Computed values

r2SCAN+rVV10 predicts that one H2O molecule in amorphous SiBCN containing 8 atomic percent hydrogen (modeled as Si28B24N54C8H10) (migration bottleneck in a single cell, within a ring of 3 Si, 4 B, 1 C and 6 N, nearest atom of the unperturbed glass 1.63 Å from the center, H–N the shortest contact at 1.64 Å) (remark: the glass is a bond-switching model; for the intact gas, which may also react with the glass) has a length of the hop over the barrier of 4.0 Å, a largest net move of an atom of the glass in the hop over the barrier of 0.7 Å, a barrier of that single hop from its shallower side (at coarser settings) of 0.89 eV and a barrier of that single hop from its deeper side (at coarser settings) of 1.38 eV. r2SCAN+rVV10 gives one Xe atom in densified non-crystalline SiO2 (bottleneck of one cell, ring = 8 Si + 8 O, d(bottleneck center–nearest atom) = 1.69 Å in the unperturbed host, guest–host d_min = 2.70 Å for Xe···O) (remark: the glass is a bond-switching model) a length of the hop over the barrier of 6.5 Å, a largest net move of an atom of the glass in the hop over the barrier of 1.0 Å, a barrier of that single hop from its shallower side (at coarser settings) of 1.52 eV and a barrier of that single hop from its deeper side (at coarser settings) of 3.96 eV. r2SCAN+rVV10 predicts that one Ar atom in amorphous Si4O5N2 (at one cell's bottleneck, in a ring of 7 Si, 3 N and 4 O atoms, centred 2.15 Å from the nearest atom of the undisturbed glass, closest contact Ar to O 2.57 Å) (remark: a learned potential made the glass) has a length of the hop over the barrier of 6.8 Å, a largest net move of an atom of the glass in the hop over the barrier of 0.2 Å, a barrier of that single hop from its shallower side (at coarser settings) of 0.95 eV and a barrier of that single hop from its deeper side (at coarser settings) of 1.36 eV. r2SCAN+rVV10 gives one HF molecule in hydrogen-free silicon oxycarbide glass with 9 atomic percent carbon (simulated as Si42C10O64) (at the bottleneck of one simulation cell, within a ring of 8 Si, 2 C and 6 O, centered 1.92 Å from the nearest atom of the unperturbed glass, shortest contact H···O 1.54 Å) (remark: the glass is a bond-switching model; for the intact gas, which may also react with the glass) a length of the hop over the barrier of 4.3 Å, a largest net move of an atom of the glass in the hop over the barrier of 0.2 Å, a barrier of that single hop from its shallower side (at coarser settings) of 1.37 eV and a barrier of that single hop from its deeper side (at coarser settings) of 1.75 eV. r2SCAN+rVV10 gives one CO2 molecule in amorphous SiO2 (OH/Si = 1/6, modeled as Si36O75H6) (in the limiting constriction of one cell, whose centre lies 0.7 Å from the nearest atom of the undistorted network, shortest contact 1.97 Å for O···H) (remark: the glass is a bond-switching model; a lower path may be missing) a length of the hop over the barrier of 1.5 Å, a largest net move of an atom of the glass in the hop over the barrier of 1.3 Å, a barrier of that single hop from its shallower side (at coarser settings) of 0.02 eV and a barrier of that single hop from its deeper side (at coarser settings) of 0.26 eV. r2SCAN+rVV10 gives one H2O molecule in carbon-doped oxide (SiCOH) with two CH3 for every three Si (amorphous Si27C18O45H54 model) (bottleneck of one cell, d(center–nearest atom) = 2.19 Å in the unperturbed host, guest–host d_min = 2.23 Å for H···H) (remark: the glass is a bond-switching model; a lower path may be missing; the top is approximate, as no saddle converged) a length of the hop over the barrier of 2.4 Å, a largest net move of an atom of the glass in the hop over the barrier of 1.2 Å, a barrier of that single hop from its shallower side (at coarser settings) of 0.04 eV and a barrier of that single hop from its deeper side (at coarser settings) of 0.06 eV. r2SCAN+rVV10 gives one H2O molecule in hydrogenated a-SiCN containing 21 atom % H (Si46N32C26H28 supercell) (bottleneck site of one cell, centred 1.42 Å from the nearest atom of the original gas-free glass, encircled by 9 Si, 4 C and 5 N ring atoms, nearest contact hydrogen to hydrogen at 1.71 Å) (remark: the glass is a bond-switching model; for the intact gas, which may also react with the glass) a length of the hop over the barrier of 6.1 Å, a largest net move of an atom of the glass in the hop over the barrier of 0.5 Å, a barrier of that single hop from its shallower side (at coarser settings) of 1.43 eV and a barrier of that single hop from its deeper side (at coarser settings) of 2.02 eV. r2SCAN+rVV10 gives one HCl molecule in Si22C22O33H66 supercell representing low-k OSG (SiCOH) with one terminal methyl per Si (in the limiting constriction of one cell, whose centre lies 1.44 Å from the nearest atom of the undistorted network, shortest contact 1.96 Å for H···O) (remark: the glass is a bond-switching model; a lower path may be missing; the top is approximate, as no saddle converged) a length of the hop over the barrier of 3.8 Å, a largest net move of an atom of the glass in the hop over the barrier of 2.5 Å, a barrier of that single hop from its shallower side (at coarser settings) of 0.13 eV and a barrier of that single hop from its deeper side (at coarser settings) of 0.37 eV. r2SCAN+rVV10 predicts that one N2 molecule in amorphous SiOCN containing 11 atomic percent hydrogen (modeled as Si40O40N18C10H14) (at one cell's bottleneck, in a ring of 11 Si, 2 C, 2 N and 7 O atoms, centred 2.24 Å from the nearest atom of the undisturbed glass, closest contact N to H 2.41 Å) (remark: the glass is a bond-switching model; for the intact gas, which may also react with the glass) has a length of the hop over the barrier of 7.7 Å, a largest net move of an atom of the glass in the hop over the barrier of 0.1 Å, a barrier of that single hop from its shallower side (at coarser settings) of 0.42 eV and a barrier of that single hop from its deeper side (at coarser settings) of 0.48 eV. r2SCAN+rVV10 predicts that one N2 molecule in amorphous silicon nitride with 20 at.% incorporated H (SiN:H, simulated as Si44N62H26) (at the bottleneck of one simulation cell, in a ring of 9 Si and 9 N, centered 1.68 Å from the nearest atom of the unperturbed glass, shortest contact N–H 2.06 Å) (remark: the glass is a bond-switching model; for the intact gas, which may also react with the glass) has a length of the hop over the barrier of 4.0 Å, a largest net move of an atom of the glass in the hop over the barrier of 0.6 Å, a barrier of that single hop from its shallower side (at coarser settings) of 0.04 eV and a barrier of that single hop from its deeper side (at coarser settings) of 1.59 eV. r2SCAN+rVV10 gives one He atom in InGaZnO4 (amorphous) (migration bottleneck in a single cell, within a ring of 1 Ga, 2 In, 1 Zn and 4 O, nearest atom of the unperturbed glass 1.52 Å from the center, He–O the shortest contact at 2.07 Å) (remark: a learned potential made the glass) a length of the hop over the barrier of 3.4 Å, a largest net move of an atom of the glass in the hop over the barrier of 0.3 Å, a barrier of that single hop from its shallower side (at coarser settings) of 0.65 eV and a barrier of that single hop from its deeper side (at coarser settings) of 0.79 eV. r2SCAN+rVV10 predicts that one Kr atom in hydrogenated a-C containing 36 atom % H (C96H54 supercell) (in the limiting constriction of one cell, whose centre lies 1.64 Å from the nearest atom of the undistorted network, shortest contact 2.14 Å for Kr···H) (remark: the glass is a bond-switching model) has a length of the hop over the barrier of 5.6 Å, a largest net move of an atom of the glass in the hop over the barrier of 0.6 Å, a barrier of that single hop from its shallower side (at coarser settings) of 1.77 eV and a barrier of that single hop from its deeper side (at coarser settings) of 2.79 eV. r2SCAN+rVV10 gives one triplet O2 molecule in amorphous HfSiO4 (at one cell's bottleneck, in a ring of 2 Hf, 6 Si and 8 O atoms, centred 1.45 Å from the nearest atom of the undisturbed glass, closest contact O to O 2.42 Å) (remark: a learned potential made the glass; bonds of the glass change; the search can miss sites where the gas takes an electron or reacts) a length of the hop over the barrier of 4.9 Å, a largest net move of an atom of the glass in the hop over the barrier of 0.3 Å, a barrier of that single hop from its shallower side (at coarser settings) of 0.56 eV and a barrier of that single hop from its deeper side (at coarser settings) of 0.63 eV. r2SCAN+rVV10 predicts that one triplet O2 molecule in Si36F8O68 model of FSG (SiOF) containing 7 atom % F (at the bottleneck of one simulation cell, in a ring of 8 Si and 8 O, centered 2.46 Å from the nearest atom of the unperturbed glass, shortest O–O contact 2.63 Å) (remark: the glass is a bond-switching model; the search can miss sites where the gas takes an electron or reacts; the top is approximate, as no saddle converged) has a length of the hop over the barrier of 6.1 Å, a largest net move of an atom of the glass in the hop over the barrier of 0.3 Å, a barrier of that single hop from its shallower side (at coarser settings) of 0.28 eV and a barrier of that single hop from its deeper side (at coarser settings) of 0.36 eV. r2SCAN+rVV10 predicts that one He atom in amorphous Ga2O3 (at one cell's bottleneck, in a ring of 4 Ga and 4 O atoms, centred 1.83 Å from the nearest atom of the undisturbed glass, closest contact He to O 2.00 Å) (remark: a learned potential made the glass) has a length of the hop over the barrier of 4.1 Å, a largest net move of an atom of the glass in the hop over the barrier of 0.2 Å, a barrier of that single hop from its shallower side (at coarser settings) of 0.92 eV and a barrier of that single hop from its deeper side (at coarser settings) of 0.97 eV. r2SCAN+rVV10 gives one N2 molecule in phosphosilicate glass with one P to eight Si (modelled as Si32P4O74) (at one cell's bottleneck, in a ring of 9 Si, 1 P and 10 O atoms, centred 2.15 Å from the nearest atom of the undisturbed glass, closest contact N to O 2.56 Å) (remark: the glass is a bond-switching model) a length of the hop over the barrier of 6.6 Å, a largest net move of an atom of the glass in the hop over the barrier of 0.2 Å, a barrier of that single hop from its shallower side (at coarser settings) of 0.73 eV and a barrier of that single hop from its deeper side (at coarser settings) of 1.02 eV. r2SCAN+rVV10 gives one HF molecule in hydrogenated amorphous silicon carbide (SiC:H) with 42% H (modelled as Si40C44H60) (at one cell's bottleneck, in a ring of 9 Si and 9 C atoms, centred 1.58 Å from the nearest atom of the undisturbed glass, closest contact H to H 1.51 Å) (remark: the glass is a bond-switching model) a length of the hop over the barrier of 4.4 Å, a largest net move of an atom of the glass in the hop over the barrier of 1.7 Å, a barrier of that single hop from its shallower side (at coarser settings) of 0.76 eV and a barrier of that single hop from its deeper side (at coarser settings) of 1.10 eV. r2SCAN+rVV10 gives one triplet O2 molecule in organosilicate glass (SiCOH) with one methyl group to three Si (modelled as Si30C10O55H30) (at one cell's bottleneck, in a ring of 8 Si and 8 O atoms, centred 1.38 Å from the nearest atom of the undisturbed glass, closest contact O to H 2.36 Å) (remark: the glass is a bond-switching model; the search can miss sites where the gas takes an electron or reacts) a length of the hop over the barrier of 8.7 Å, a largest net move of an atom of the glass in the hop over the barrier of 0.9 Å, a barrier of that single hop from its shallower side (at coarser settings) of 0.52 eV and a barrier of that single hop from its deeper side (at coarser settings) of 0.62 eV. r2SCAN+rVV10 gives one Cl2 molecule in BPSG with an atomic ratio B:P:Si = 3:2:14 (modeled as Si28B6P4O75) (migration bottleneck in a single cell, within a ring of 11 Si, 2 B, 1 P and 14 O, nearest atom of the unperturbed glass 1.82 Å from the center, Cl–O the shortest contact at 2.68 Å) (remark: the glass is a bond-switching model) a length of the hop over the barrier of 3.9 Å, a largest net move of an atom of the glass in the hop over the barrier of 0.8 Å, a barrier of that single hop from its shallower side (at coarser settings) of 0.69 eV and a barrier of that single hop from its deeper side (at coarser settings) of 0.74 eV. r2SCAN+rVV10 predicts that one Ne atom in HfO2 (amorphous) (in the limiting constriction of one cell, whose centre lies 1.31 Å from the nearest atom of the undistorted network, shortest contact 2.22 Å for Ne···O) (remark: a learned potential made the glass; bonds of the glass change; the gas only turns or shifts at the saddle; a lower path may be missing) has a length of the hop over the barrier of 0.6 Å, a largest net move of an atom of the glass in the hop over the barrier of 2.3 Å, a barrier of that single hop from its shallower side (at coarser settings) of 0.64 eV and a barrier of that single hop from its deeper side (at coarser settings) of 0.80 eV. r2SCAN+rVV10 gives one He atom in HfAl2O5 (amorphous) (at the bottleneck of one simulation cell, within a ring of 4 Al, 2 Hf and 6 O, centered 1.55 Å from the nearest atom of the unperturbed glass, shortest contact He···O 2.06 Å) (remark: a learned potential made the glass) a length of the hop over the barrier of 3.7 Å, a largest net move of an atom of the glass in the hop over the barrier of 0.5 Å, a barrier of that single hop from its shallower side (at coarser settings) of 0.41 eV and a barrier of that single hop from its deeper side (at coarser settings) of 0.58 eV. r2SCAN+rVV10 gives one Ne atom in sp²-bonded amorphous phase of BN (bottleneck of one cell, ring = 7 B + 7 N, d(bottleneck center–nearest atom) = 2.01 Å in the unperturbed host, guest–host d_min = 2.27 Å for Ne···N) (remark: the glass is a bond-switching model) a length of the hop over the barrier of 7.6 Å, a largest net move of an atom of the glass in the hop over the barrier of 0.2 Å, a barrier of that single hop from its shallower side (at coarser settings) of 0.95 eV and a barrier of that single hop from its deeper side (at coarser settings) of 2.12 eV. r2SCAN+rVV10 predicts that one Ne atom in ZrO2 (amorphous) (bottleneck of one cell, ring = 5 Zr + 5 O, d(bottleneck center–nearest atom) = 1.61 Å in the unperturbed host, guest–host d_min = 2.12 Å for Ne···O) (remark: a learned potential made the glass; bonds of the glass change) has a length of the hop over the barrier of 3.8 Å, a largest net move of an atom of the glass in the hop over the barrier of 1.2 Å, a barrier of that single hop from its shallower side (at coarser settings) of 0.53 eV and a barrier of that single hop from its deeper side (at coarser settings) of 2.20 eV. r2SCAN+rVV10 gives one He atom in a-Si2N2O (bottleneck site of one cell, centred 2.1 Å from the nearest atom of the original gas-free glass, encircled by 5 Si, 4 N and 1 O ring atoms, nearest contact helium to nitrogen at 2.23 Å) (remark: a learned potential made the glass) a length of the hop over the barrier of 5.4 Å, a largest net move of an atom of the glass in the hop over the barrier of 0.1 Å, a barrier of that single hop from its shallower side (at coarser settings) of 0.39 eV and a barrier of that single hop from its deeper side (at coarser settings) of 0.74 eV. r2SCAN+rVV10 predicts that one Ne atom in Si32C16O48H32 supercell representing OSG (SiCOH) with one CH2 bridge per three oxygen bridges (bottleneck ring of one model cell (9 Si, 3 C, 6 O), center-to-nearest-atom distance 1 Å in the undisturbed glass, minimum contact distance 2.08 Å (Ne···H)) (remark: the glass is a bond-switching model) has a length of the hop over the barrier of 7.2 Å, a largest net move of an atom of the glass in the hop over the barrier of 0.0 Å, a barrier of that single hop from its shallower side (at coarser settings) of 0.57 eV and a barrier of that single hop from its deeper side (at coarser settings) of 0.59 eV.